{"compound": "CH3CH2OH* → CH2CH2OH* + H* on Ru(0001) precovered with 5.9 CH3/nm²", "system": "1.02 nm² of surface per periodic cell", "method": "rev-vdW-DF2", "r(C···H) of the scissile bond in the transition structure [angstrom]": 1.50, "ν‡ (magnitude of the imaginary frequency, fixed slab) [1/cm]": 927, "net QTAIM charge on the adsorbate in the transition state [e]": -0.16, "ZPE correction to E_a,fwd [eV]": -0.14}
{"compound": "(CH3)3CNH2* → CH3C(CH2)(CH3)NH2* + H* on Ir(111) precovered with 7.8 NH/nm²", "system": "1.03 nm² of surface per periodic cell", "method": "rev-vdW-DF2", "remark": "the layer has a lower arrangement that the search missed; the barrier may be too high, as the path starts above the reactants' lowest state; the layer rearranges into a higher form than its reference, and a lower one may exist", "r(C···H) of the scissile bond in the transition structure [angstrom]": 1.57, "ν‡ (magnitude of the imaginary frequency, fixed slab) [1/cm]": 903, "net QTAIM charge on the adsorbate in the transition state [e]": -0.08, "ZPE correction to E_a,fwd [eV]": -0.16}
{"compound": "CH2CNCCH2* → CH2CNCCH* + H* on Co/Si-terminated CoSi2(110)", "method": "rev-vdW-DF2", "r(C···H) of the scissile bond in the transition structure [angstrom]": 1.71, "ν‡ (magnitude of the imaginary frequency, fixed slab) [1/cm]": 778, "net QTAIM charge on the adsorbate in the transition state [e]": -2.48, "ZPE correction to E_a,fwd [eV]": -0.13}
{"compound": "the reaction CH2C(O)O* + O* → CHC(O)O* + OH* on Rh(100)", "method": "rev-vdW-DF2", "r(C···H) of the scissile bond in the transition structure [angstrom]": 1.50, "r(H···O) of the newly forming bond in the transition structure [angstrom]": 1.16, "ν‡ (magnitude of the imaginary frequency, fixed slab) [1/cm]": 1214, "net QTAIM charge on the adsorbate in the transition state [e]": -1.36, "ZPE correction to E_a,fwd [eV]": -0.15}
{"compound": "CH2NH* dissociating to CHNH* + H* on Al/Cu-terminated η2-CuAl(001) (b < c < a)", "method": "rev-vdW-DF2", "r(C···H) of the scissile bond in the transition structure [angstrom]": 1.69, "ν‡ (magnitude of the imaginary frequency, fixed slab) [1/cm]": 622, "net QTAIM charge on the adsorbate in the transition state [e]": -1.57, "ZPE correction to E_a,fwd [eV]": -0.16}
{"compound": "CH3CCH2(a) → CH3CCH(a) + H(a) on the Al-terminated (100) face of NiAl", "method": "rev-vdW-DF2", "r(C···H) of the scissile bond in the transition structure [angstrom]": 1.76, "ν‡ (magnitude of the imaginary frequency, fixed slab) [1/cm]": 676, "net QTAIM charge on the adsorbate in the transition state [e]": -2.27, "ZPE correction to E_a,fwd [eV]": -0.10}
{"compound": "the reaction CH3OH* → CH2OH* + H* on Hf/N-terminated HfN(100)", "method": "rev-vdW-DF2", "r(C···H) of the scissile bond in the transition structure [angstrom]": 1.51, "ν‡ (magnitude of the imaginary frequency, fixed slab) [1/cm]": 1081, "net QTAIM charge on the adsorbate in the transition state [e]": -0.24, "ZPE correction to E_a,fwd [eV]": -0.15}
{"compound": "reaction Ti(C6H6)2* → Ti(cyclo[CCHCHCHCHCH])(C6H6)* + H* on Si-terminated C54-TiSi2(111) precovered with 7.7 CH3 per nm²", "system": "1.82 nm² of surface per periodic cell", "method": "rev-vdW-DF2", "remark": "the surface itself rearranges; the layer rearranges into a higher form than its reference, and a lower one may exist; the barrier may be too low, as DFT didn't follow the whole path", "r(C···H) of the scissile bond in the transition structure [angstrom]": 1.66, "ν‡ (magnitude of the imaginary frequency, fixed slab) [1/cm]": 711, "net QTAIM charge on the adsorbate in the transition state [e]": -0.50, "ZPE correction to E_a,fwd [eV]": -0.14}
{"compound": "the reaction Ru(Me-amd)2(CO)2* → Ru(CH3NC(CH3)NCH2)(Me-amd)(CO)2* + H* on Al-terminated RuAl(100) precovered with 2.5 CH3 per nm²", "system": "1.61 nm² cell, Me-amd: N,N'-dimethylacetamidinate", "method": "rev-vdW-DF2", "remark": "the barrier may be far too high, as the path may not begin at the reactant's lowest pose", "r(C···H) of the scissile bond in the transition structure [angstrom]": 1.50, "ν‡ (magnitude of the imaginary frequency, fixed slab) [1/cm]": 1344, "net QTAIM charge on the adsorbate in the transition state [e]": -2.39, "ZPE correction to E_a,fwd [eV]": -0.24}
{"compound": "reaction Mo(C6H6)* → Mo(cyclo[CCHCHCHCHCH])* + H* on Si-terminated Mo5Si3(110)", "method": "rev-vdW-DF2", "r(C···H) of the scissile bond in the transition structure [angstrom]": 1.54, "ν‡ (magnitude of the imaginary frequency, fixed slab) [1/cm]": 966, "net QTAIM charge on the adsorbate in the transition state [e]": -0.08, "ZPE correction to E_a,fwd [eV]": -0.17}
{"compound": "reaction CH3C(CH2)CH2* → tmm* + H* on Al-terminated Ni2Al3(10-11)", "system": "tmm: trimethylenemethane", "method": "rev-vdW-DF2", "r(C···H) of the scissile bond in the transition structure [angstrom]": 1.68, "ν‡ (magnitude of the imaginary frequency, fixed slab) [1/cm]": 849, "net QTAIM charge on the adsorbate in the transition state [e]": -1.64, "ZPE correction to E_a,fwd [eV]": -0.15}
{"compound": "the reaction CH3CH2OH* → CH2CH2OH* + H* on Mo(110) precovered with 1.7 C6H6 per nm²", "system": "1.75 nm² cell", "method": "rev-vdW-DF2", "r(C···H) of the scissile bond in the transition structure [angstrom]": 1.47, "ν‡ (magnitude of the imaginary frequency, fixed slab) [1/cm]": 1079, "net QTAIM charge on the adsorbate in the transition state [e]": -0.45, "ZPE correction to E_a,fwd [eV]": -0.16}